DFT results

AuK5As2 in P63/mmc
functional: HSE06+D3(BJ)
calculated electronic band gap: 1.07 eV